germanium(IV) nitride (space group I-43d, #220), oxygen dopant on a nitrogen site (O_N), 1 of 16 replaced / PBE+D3(BJ) (remark: doubtful: it includes the strain energy of another functional's geometry) / substitution energy E_sub: -0.55 eV